| Crystal | Space group | Theory | Result |
|---|---|---|---|
| MnScCl5 | C2/c | r2SCAN+U+rVV10 | mean Bader basin volume (Mn) 14.2 Å³; mean Bader basin volume (Sc) 9.6 Å³; mean Bader basin volume (Cl) 31.9 Å³ |
| LaPd2B2C | I4/mmm, no. 139 | DFT (r2SCAN) | mean Bader basin volume (La) 19.5 Å³; mean Bader basin volume (Pd) 16.8 Å³; mean Bader basin volume (B) 6.1 Å³; mean Bader basin volume (C) 15.5 Å³ |
| Rb2SrP2O7 | C2/c, no. 15 | DFT (r2SCAN) | mean Bader basin volume (Rb) 25.5 Å³; mean Bader basin volume (Sr) 17.3 Å³; mean Bader basin volume (P) 2.9 Å³; mean Bader basin volume (O) 17.3 Å³ |
| NbAgIn2 | P4/mmm, no. 123 | DFT (r2SCAN) | mean Bader basin volume (Nb) 17.7 Å³; mean Bader basin volume (Ag) 19.7 Å³; mean Bader basin volume (In) 20.0 Å³ |
| Ca3C3S | Cm, no. 8 | DFT (r2SCAN) | mean Bader basin volume (Ca) 13.3 Å³; mean Bader basin volume (C) 17.0 Å³; mean Bader basin volume (S) 31.3 Å³ |
| Y2Ni2Pt5Cu | P4/mbm, no. 127 | DFT (r2SCAN) | mean Bader basin volume (Y) 13.3 Å³; mean Bader basin volume (Ni) 11.1 Å³; mean Bader basin volume (Pt) 19.9 Å³; mean Bader basin volume (Cu) 12.6 Å³ |
| Sr3Pd8Zn | R3m, no. 160 | DFT (r2SCAN) | mean Bader basin volume (Sr) 17.4 Å³; mean Bader basin volume (Pd) 20.3 Å³; mean Bader basin volume (Zn) 17.9 Å³ |
| ScMg5In6 | Immm | DFT (r2SCAN) | mean Bader basin volume (Sc) 13.8 Å³; mean Bader basin volume (Mg) 8.0 Å³; mean Bader basin volume (In) 35.9 Å³ |
| LaNi5Ga2 | Immm, no. 71 | DFT (r2SCAN) | mean Bader basin volume (La) 20.3 Å³; mean Bader basin volume (Ni) 13.7 Å³; mean Bader basin volume (Ga) 13.9 Å³ |
| La2RuAgN | P4/mmm, no. 123 | DFT (r2SCAN) | mean Bader basin volume (La) 22.2 Å³; mean Bader basin volume (Ru) 23.5 Å³; mean Bader basin volume (Ag) 28.2 Å³; mean Bader basin volume (N) 11.5 Å³ |
| RaCeAgSe3 | Cmcm, no. 63 | r2SCAN+rVV10 | mean Bader basin volume (Ag) 20.9 Å³; mean Bader basin volume (Ra) 31.2 Å³; mean Bader basin volume (Ce) 20.9 Å³; mean Bader basin volume (Se) 33.9 Å³ |
| NbNiIr | P6_3/mmc, no. 194 | DFT (r2SCAN) | mean Bader basin volume (Nb) 11.9 Å³; mean Bader basin volume (Ni) 11.7 Å³; mean Bader basin volume (Ir) 18.4 Å³ |